DFT results

1. orthorhombic FeGe2S5 [Ccc2]: r2SCAN meta-GGA volume per atom 33.8 A^3/atom